First-principles data

Within DFT-PBEsol, Ga2Se2Te (I41md) ((100)-plane biaxial strain: +4.5%, cell clamped out of plane) is found to have a calculated smallest direct gap of 1.321 eV.
Ca6ZrS8 (Fm-3m) was studied in PET-OMat-S (machine-learned potential), where its formation energy equals -2.05 eV/atom.
MgRuGe2O6 (C2/m) was studied in MACE-MPA-0 (machine-learned potential), where its shear modulus (Hill average) equals 32.95 GPa, its Young's modulus (Hill average) equals 88.10 GPa, its Poisson's ratio (Hill average) equals 0.337, its longitudinal speed of sound in a polycrystal equals 4.976 km/s, its transverse speed of sound in a polycrystal equals 2.468 km/s and its elastic Debye temperature equals 368.0 K.
Sr2TeI2 (P-3m1) (+2% biaxial strain in the (0001) plane) was studied in B1WC, where its calculated band gap equals 3.66 eV.